First-principles data

Task: estimate the MEAM (force field) result for MnCo2Ni9 (P4/mmm).
Answer: lowest optical phonon at the zone centre (negative if imaginary) 107.2 cm⁻¹

Task: estimate the MACE-MPA-0 (machine-learned potential) result for ordered Sr0.5Ca0.5NbO3 (I-42m, No. 121).
Answer: lowest optical phonon at the zone centre (negative if imaginary) -107.7 cm⁻¹

Q: What does HSE06+D3 give for carbon diselenide (P42/mnm, No. 136) (at a pressure of 4 GPa)?
A: The lowest optical phonon at the zone centre (negative if imaginary) is 52.08 cm⁻¹.

Task: estimate the rVV10 result for NbVS2Se2 (P-3m1).
Answer: lowest optical phonon at the zone centre (negative if imaginary) 30.53 cm⁻¹

Task: estimate the SevenNet-l3i5 (machine-learned potential) result for ordered Mg0.8Zn0.2Se0.2Te0.8 (R3m, No. 160).
Answer: lowest optical phonon at the zone centre (negative if imaginary) 26.66 cm⁻¹

Q: What does EAM (force field) give for Mg2ZrCu (P4/mmm)?
A: The lowest optical phonon at the zone centre (negative if imaginary) is 103.8 cm⁻¹.

Q: What does SevenNet-l3i5 (machine-learned potential) give for calcium iridium oxide (Ca2IrO4) (I4/mmm, No. 139)?
A: The lowest optical phonon at the zone centre (negative if imaginary) is -135.3 cm⁻¹.

Q: What does PET-OMat-S (machine-learned potential) give for Sn3Cd4SeTe6 (C2/m, No. 12)?
A: The lowest optical phonon at the zone centre (negative if imaginary) is -61.76 cm⁻¹.

Q: What does PET-MAD-S 1.6 (machine-learned potential) give for In2B3P2Sb3 (R3m, No. 160)?
A: The lowest optical phonon at the zone centre (negative if imaginary) is 20.32 cm⁻¹.

Q: What does MACE-MPA-0 (machine-learned potential) give for TiWRu3Co3 intermetallic (P-4m2, No. 115)?
A: The lowest optical phonon at the zone centre (negative if imaginary) is 118.7 cm⁻¹.

Task: estimate the rVV10 result for C7H6N4S (P-1) (at 1.5 GPa).
Answer: lowest optical phonon at the zone centre (negative if imaginary) 63.55 cm⁻¹

Q: What does GGA-PBEsol give for rubidium niobium vanadium sulfide (Rb2NbVS4) (P-6m2, No. 187)?
A: The lowest optical phonon at the zone centre (negative if imaginary) is 55.58 cm⁻¹.

Task: estimate the GGA-PBEsol result for ordered Ga0.2Al0.8P0.4As0.6 (R3m, No. 160).
Answer: lowest optical phonon at the zone centre (negative if imaginary) 48.96 cm⁻¹

Q: What does PET-OMat-S+D3(BJ) (machine-learned potential) give for hafnium tin platinum selenide (HfSnPtSe6) (R3, No. 146) (remark: doubtful: it relaxed to a cell whose proportions differ from the given one's by over 8%)?
A: The lowest optical phonon at the zone centre (negative if imaginary) is 33.53 cm⁻¹.

Q: What does HSE06+D3 give for rhombohedral elemental sulfur (R-3, No. 148) (at a pressure of 0.5 GPa)?
A: The lowest optical phonon at the zone centre (negative if imaginary) is 76.93 cm⁻¹.

Task: estimate the MACE-MPA-0 (machine-learned potential) result for rubidium niobium bromide (Rb2NbBr6) (C2/m, No. 12).
Answer: lowest optical phonon at the zone centre (negative if imaginary) 13.74 cm⁻¹

Q: What does SevenNet-0 (machine-learned potential) give for calcium magnesium germanide (Ca3Mg2Ge4) (C2/m, No. 12)?
A: The lowest optical phonon at the zone centre (negative if imaginary) is 52.43 cm⁻¹.

Q: What does GGA-PBEsol give for Au2PdIn (I4/mmm)?
A: The lowest optical phonon at the zone centre (negative if imaginary) is 59.46 cm⁻¹.

Q: What does PET-OMAD-S (machine-learned potential) give for Ag4SO5 (I4/m)?
A: The lowest optical phonon at the zone centre (negative if imaginary) is -383.7 cm⁻¹.

Q: What does GGA-PBEsol give for HfCr3C2N2 (R-3m) (remark: not the ground state)?
A: The lowest optical phonon at the zone centre (negative if imaginary) is 71.93 cm⁻¹.

Q: What does PET-MAD-S 1.6 (machine-learned potential) give for ordered Ba0.5Ca0.5Mg2P2 (Cmme, No. 67)?
A: The lowest optical phonon at the zone centre (negative if imaginary) is -64.08 cm⁻¹.

Task: estimate the SevenNet-0 (machine-learned potential) result for magnesium cadmium zinc sulfide (Mg2Cd3ZnS6) (P2/m, No. 10).
Answer: lowest optical phonon at the zone centre (negative if imaginary) -80.05 cm⁻¹

Q: What does SevenNet-l3i5 (machine-learned potential) give for IrCu8 intermetallic (I4/mmm, No. 139)?
A: The lowest optical phonon at the zone centre (negative if imaginary) is 111.9 cm⁻¹.

Q: What does PET-OMAD-S (machine-learned potential) give for ordered Sb2S0.5Se2.5 (C2/m, No. 12)?
A: The lowest optical phonon at the zone centre (negative if imaginary) is -63.78 cm⁻¹.